At the PBEsol level, Ta2RuNi5 [Cmmm] shows a bulk elastic modulus of 254 GPa.
According to PBEsol, the (100) surface of Ag8In [I4/mmm] (8.7 Å film) has a vacuum work function of 4.38 eV.
At the MVS level, RuRhAl₂(110) [Fm3̄m, No. 225] (6.3 Å thin film) shows a vacuum work function of 4.71 eV.
According to N12, ordered InP₀.₅Sb₀.₅(110) [Amm2, No. 38] (9.1 Å thin film) has a vacuum work function of 4.13 eV.